formula, system, functional, remark, "E_th (thermochemical, 0 K) [eV]"
the gas-phase dissociative electron attachment e⁻ + TaCl4Br → TaCl3Br + Cl⁻, -, CCSD(T)//ωB97X-D3(BJ), not checked against measurements, 0.05
gas-phase dissociative ionization e⁻ + Zr(OMe)4(NHMe2) → Zr(OMe)3(NHMe2)⁺ + OCH3 + 2 e⁻, -, r²SCAN-D4//ωB97X-D3(BJ), not checked against measurements, 8.78
the gas-phase dissociative electron attachment e⁻ + BBr3(NHMe2) → BBr2(NHMe2) + Br⁻, -, CCSD(T)//ωB97X-D3(BJ), not checked against measurements, 0.85
gas-phase ion-pair formation e⁻ + BH2(NMe2) → BH2⁻ + NMe2⁺ (rearranged) + e⁻, -, r²SCAN-D4//ωB97X-D3(BJ), not checked against measurements; a ground state's spin is unsure, 10.83
the gas-phase dissociative electron attachment e⁻ + Se(NEtMe)2 → Se(NEtMe) + NEtMe⁻, -, B2GP-PLYP-D3(BJ)//ωB97X-D3(BJ), not checked against measurements, 1.17
Cl⁻ production by DEA to gas-phase NbFCl4 with NbFCl3 as the neutral fragment, -, CCSD(T)//ωB97X-D3(BJ), not checked against measurements; some of this molecule's thresholds have a large triples correction, -0.45
reaction La(NCO)3(g) + e⁻ → La(NCO)2(g) + NCO⁻(g), -, r²SCAN-D4//ωB97X-D3(BJ), not checked against measurements, 1.71
the gas-phase dissociative electron attachment e⁻ + InMe2(tBu) → InMe(tBu) + CH3⁻, -, CCSD(T)//ωB97X-D3(BJ), not checked against measurements, 2.59
gas-phase dissociative electron attachment e⁻ + PtMe3(NH2) → PtMe2(NH2)⁻ + CH3, -, CCSD(T)//ωB97X-D3(BJ), not checked against measurements, -0.10
gas-phase dissociative electron attachment e⁻ + Sc(NMe2)2(OH) → Sc(NMe2)(OH) + NMe2⁻, -, PBE0-D3(BJ)//ωB97X-D3(BJ), not checked against measurements, 3.17
gas-phase dissociative ionization e⁻ + La(NHMe)3 → La(NHMe)2 + NHMe⁺ (rearranged) + 2 e⁻, -, ωB97M-V//ωB97X-D3(BJ), not checked against measurements, 9.69
gas-phase dissociative electron attachment e⁻ + Ti(NCO)(NMe2)3 → Ti(NMe2)3 + NCO⁻, -, B2GP-PLYP-D3(BJ)//ωB97X-D3(BJ), not checked against measurements, 1.74
gas-phase DEA reaction TaCl4(NiPr2) + e⁻ → TaCl3(NiPr2)⁻ + Cl, -, r²SCAN-D4//ωB97X-D3(BJ), not checked against measurements; a ground state's spin is unsure, 2.77
gas-phase dissociative ionization e⁻ + FeCp(SiH3)(CO)2 → Fe(SiH3)(CO)2⁺ (rearranged) + Cp + 2 e⁻, -, r²SCAN-D4//ωB97X-D3(BJ), not checked against measurements; the double hybrid and the other functionals disagree, 11.95
gas-phase dissociative electron attachment e⁻ + Sb(SiMe3)Cl2 → SbCl2⁻ + SiMe3, -, ωB97M-V//ωB97X-D3(BJ), not checked against measurements; a ground state's spin is unsure, 0.72
gas-phase dissociative ionization e⁻ + Cu(acac)(thf) → Cu(acac) + THF⁺ + 2 e⁻, "acac: acetylacetonato, thf: tetrahydrofuran", B2GP-PLYP-D3(BJ)//ωB97X-D3(BJ), not checked against measurements, 10.27
the gas-phase dissociative ionization e⁻ + TeMe(NHtBu) → TeMe + NHtBu⁺ (rearranged) + 2 e⁻, -, ωB97M-V//ωB97X-D3(BJ), not checked against measurements, 6.90
gas-phase dissociative electron attachment e⁻ + CoCp(C2H4) → Co(C2H4)⁻ + Cp, -, CCSD(T)//ωB97X-D3(BJ), not checked against measurements; spin-contaminated; a ground state's spin is unsure, 3.76
gas-phase dissociative electron attachment e⁻ + SbMe2(tBu) → SbMe(tBu)⁻ + CH3, -, ωB97M-V//ωB97X-D3(BJ), not checked against measurements, 1.52
the gas-phase dissociative ionization e⁻ + PMe2(OSiMe3) → PMe(OSiMe3)⁺ + CH3 + 2 e⁻, -, CCSD(T)//ωB97X-D3(BJ), not checked against measurements, 9.90
gas-phase dissociative ionization e⁻ + P(NMe2) → P + NMe2⁺ (rearranged) + 2 e⁻, -, r²SCAN-D4//ωB97X-D3(BJ), not checked against measurements, 8.66
gas-phase dissociative ionization e⁻ + Mg(SiMe3)Cl → MgCl⁺ + SiMe3 + 2 e⁻, -, r²SCAN-D4//ωB97X-D3(BJ), not checked against measurements, 9.97
gas-phase dissociative electron attachment e⁻ + ZnMePh → ZnPh + CH3⁻, -, CCSD(T)//ωB97X-D3(BJ), not checked against measurements, 3.17
gas-phase ion-pair formation e⁻ + TeMePh → TeMe⁻ + Ph⁺ + e⁻, -, CCSD(T)//ωB97X-D3(BJ), not checked against measurements, 9.27